First-principles data

## gas-phase electron-impact dissociative ionization e + MnOBr → MnBr⁺ + O + 2e
B2GP-PLYP-D3(BJ)//ωB97X-D3(BJ) results
remark: not checked against measurements
E<sub>th</sub> (thermochemical, 0 K): 11.50 eV

## substitutional Ta at a site 2.4 Å below the Al(111) surface
RPBE on rescaled rev-vdW-DF2 geometries results
remark: the same calculation in rev-vdW-DF2 missed its lab check on pure metals
E<sub>sub</sub> (Ta replacing Al, solid Ta and Al as references): -0.49 eV
segregation energy ΔE<sub>seg</sub> referenced to a like site 4.7 Å beneath the surface (negative values favour this site): 0.34 eV

## alpha-AlF<sub>3</sub>, H<sub>F</sub> defect
DFT-r2SCAN results
shortest H–F bond length, q = +2: 1.09 angstrom
magnitude of the H displacement from its lattice site for defect charge +2: 3.91 angstrom

## bare MgO(100), ligand transfer O* + SF4 → O-SF3* + F*, which hands F to a top Mg atom (originally bonded to 5 O), 1.41 nm² cell
ωB97M-V//r2SCAN+rVV10 results
remark: not checked against measurements
E(TS) − E(adsorbed state): 0.51 eV
E<sub>TS</sub> − E<sub>separated</sub> reactants: -0.67 eV
reverse activation energy: 0.17 eV